Simulation summary

Al1 Cu1 Ga2 Ir2 Ti3 (space group Amm2, #38) was studied in PBEsol (remark: doubtful), where its electron-phonon coupling constant λ equals 0.260 and its electrons' mean free path at 300 K equals 5.740 nm.
In1 Mg1 Zr2 (space group Cmmm, #65) was studied in r²SCAN, where its electron-phonon coupling constant λ equals 0.287 and its electrons' mean free path at 300 K equals 7.432 nm.
Within r²SCAN, VWCN (space group Pmn21) (on the lattice of NbWCN) (remark: doubtful) is found to have an electron-phonon coupling constant λ of 0.090 and an electrons' mean free path at 300 K of 21.69 nm.
Ag2 Mg1 Sc1 (space group Fm-3m, #225) was studied in PBEsol, where its electron-phonon coupling constant λ equals 0.328 and its electrons' mean free path at 300 K equals 7.540 nm.
Within r²SCAN, Ag2 In1 Mg1 (space group Fm-3m, #225) is found to have an electron-phonon coupling constant λ of 0.328 and an electrons' mean free path at 300 K of 21.54 nm.
As1 Ni1 Zn1 (space group F-43m, #216) was studied in r²SCAN, where its electron-phonon coupling constant λ equals 0.753 and its electrons' mean free path at 300 K equals 5.345 nm.
Mo3 Ti1 (space group Fm-3m, #225) was studied in PBEsol, where its electron-phonon coupling constant λ equals 0.343 and its electrons' mean free path at 300 K equals 9.772 nm.
Within r²SCAN, NiCu5Sn2 (space group Amm2) is found to have an electron-phonon coupling constant λ of 0.329 and an electrons' mean free path at 300 K of 10.37 nm.
Zn7Rh (space group Fm-3m) was studied in r²SCAN, where its electron-phonon coupling constant λ equals 0.479 and its electrons' mean free path at 300 K equals 7.782 nm.
Within r²SCAN, Mo1 V3 (space group Fm-3m, #225) is found to have an electron-phonon coupling constant λ of 1.082 and an electrons' mean free path at 300 K of 2.820 nm.
HfTaB2 (space group Amm2) was studied in PBEsol, where its electron-phonon coupling constant λ equals 0.302 and its electrons' mean free path at 300 K equals 10.25 nm.
Ta3Ru (space group Fm-3m) was studied in PBEsol, where its electron-phonon coupling constant λ equals 0.249 and its electrons' mean free path at 300 K equals 13.06 nm.
ZrWMoN2 (space group Cc) was studied in r²SCAN, where its electron-phonon coupling constant λ equals 0.442 and its electrons' mean free path at 300 K equals 3.934 nm.
Al6 Cu1 Ti1 (space group Fm-3m, #225) was studied in r²SCAN, where its electron-phonon coupling constant λ equals 0.275 and its electrons' mean free path at 300 K equals 14.59 nm.
PtPd2Ga (space group Fmmm) was studied in PBEsol, where its electron-phonon coupling constant λ equals 0.471 and its electrons' mean free path at 300 K equals 7.537 nm.
InAl3N2As2 (space group P3m1) (+1% biaxial strain in the (11-20) plane, other dimensions held) was studied in PBEsol (remark: doubtful), where its electron-phonon coupling constant λ equals 0.163 and its electrons' mean free path at 300 K equals 20.66 nm.